clean m-HfO₂(001), Si atom (bonded to 4 Cl, and to 2 O of the surface) of intact adsorbed SiCl4, θ = 0.95 nm⁻² by PBEsol ΔSCF on r²SCAN+rVV10 geometries (remark: not checked against measurements; the surface is metastable, as it has a lower form; at best metastable, as a reacted form is lower) => Si 2p3/2 BE shift from Si with 4 bonded Cl neighbors in SiCl₄ vapor -2.19 eV
α-cristobalite SiO₂(101) surface with 4.9 single silanol groups per nm², Si atom (in C10H28GeO2SbSi2; bonded to 3 C and Sb; one of 2 alike) of the adsorbed product of the step O-Ge(OEt)3* + Sb(SiMe3)3 → O-Ge(OEt)2(Sb(SiMe3)2)* + SiMe3(OEt) (earlier: Ge(OEt)4 binds at O-H and loses OEt as EtOH), θ = 0.61 nm⁻² by HSE06 ΔSCF on r²SCAN+rVV10 geometries (remark: not checked against measurements; the product may have lower forms; less sure, as electrons probably drifted into a level that the hole pulls down) => core-level Si 2p3/2 binding-energy shift (relative to Si bonded to 3 C and Sb in gaseous Sb(SiMe3)3) 0.50 eV